First-principles data

[r2SCAN meta-GGA] amorphous In-Ga-Zn oxide (In:Ga:Zn = 3:2:1), Zn atom (bonded to 4 O; 3.04 Å from the defect) at interstitial H (charge -1; as a hydroxyl; nearest metals Ga at 2.5 Å, In at 2.6 Å, Zn at 2.6 Å, Zn at 3.0 Å and In at 3.1 Å) (remark: such values missed their lab check; a learned potential made the glass; it may ionize in a larger cell; metals trap two of the electrons, and in HSE06 such forms are almost never as stable as charge +1; includes a lasting rearrangement of the glass): QCC C_Q for Zn-67 = 24.9 MHz, electric field gradient asymmetry parameter = 0.89
[r2SCAN meta-GGA] C_Si substitutional defect near the SiO2-on-4H-SiC polar-face interfaces (model 3), 3.8 Å into the 4H-SiC from interface 2, the C face, (000-1), of 4H-SiC against SiO2, at a site bonded to 4 C (remark: one site in one model; the same calculation in HSE06 missed its lab check): effective electron correlation energy, U_eff, of the defect in charge state 0 = 3.84 eV
[r²SCAN-D4//ωB97X-D3(BJ)] gas-phase ion-pair formation e⁻ + PdCl2(tmeda) → PdCl2⁻ + tmeda⁺ + e⁻, tmeda: tetramethylethylenediamine (remark: not checked against measurements): minimum energy thermochemically required for the reaction at 0 K = 6.06 eV
[PBEsol + non-self-consistent spin-orbit coupling on rescaled r²SCAN geometries] niobium [Im-3m, No. 229], free-standing 0.46 nm diameter [100] nanowire, 3 atoms per repeat, 300 K, current along the wire (remark: not checked against measurements; functionals differ widely on its moments): conductance in the ballistic limit (Fermi energy shifted by -0.2 eV) = 3.95 G₀, conductance in the ballistic limit (Fermi energy shifted by -0.1 eV) = 3.99 G₀, conductance in the ballistic limit (Fermi energy shifted by +0.1 eV) = 2.92 G₀, conductance in the ballistic limit (Fermi energy shifted by +0.2 eV) = 2.27 G₀
[r²SCAN ΔSCF on r²SCAN+rVV10 geometries] β-Si3N4(0001) slab terminated by 6.0 NH2 and 6.0 NH per square nanometer of surface, C atom (in C4H10O2Sb; bonded to 3 H and C; one of 2 alike) of the adsorbed product of the step N-H* + Sb(OEt)3 → N-Sb(OEt)2* + EtOH, coverage 0.67 per nm² (remark: not checked against measurements; the product may have lower forms; less sure, as electrons probably drifted into a level that the hole pulls down): core-level C 1s binding-energy shift (relative to C bonded to 3 H and C in gaseous Sb(OEt)3) = -1.29 eV, final-state (screening) part of the C 1s shift (relative to C bonded to 3 H and C in gaseous Sb(OEt)3) = -0.91 eV
[binary-encounter-Bethe (BEB) theory on Hartree-Fock orbitals with an ωB97M-V threshold] gaseous AsF2Cl, name: chlorodifluoroarsine (remark: this method missed its lab check): peak electron-impact TICS = 7.51 Å²
[transition-state theory on PBEsol with r²SCAN+rVV10's prefactor] individual tantalum atom adsorbed on the (100) surface of copper under an equibiaxial compressive strain of 3% (remark: not checked against measurements; functionals disagree on its spin; the prefactor is assumed, and may be tenfold off): rate constant k_ex(25 °C) per path for exchange with a surface atom = 12 s⁻¹, rate constant k_ex(100 °C) per path for exchange with a surface atom = 2300 s⁻¹, rate constant k_ex(250 °C) per path for exchange with a surface atom = 920000 s⁻¹, rate constant k_ex(400 °C) per path for exchange with a surface atom = 2.5e+07 s⁻¹
[HSE06 hybrid DFT] 4H-silicon carbide, interstitial platinum atom (Pt_i), 4H polytype, charge +1, spin 1/2, about C1 symmetry, nucleus: Si with 4 C at 1.85 to 1.93 Å and 1 Pt at 2.53 Å, 1.87 Å from the atom with the most spin (remark: the isotropic part lacks core polarization): ²⁹Si A-tensor principal component of least magnitude = 14.2 MHz, ²⁹Si hyperfine parameter A_2 (principal values ordered by magnitude) = 15.0 MHz, largest-magnitude principal component of A(²⁹Si) = 17.0 MHz